gaseous [MoI4]2 by ωB97M-V//PBE0-D3(BJ) (remark: a ground state's spin is unsure) -> energy of the broken-symmetry singlet relative to the quintet 0.9 kJ/mol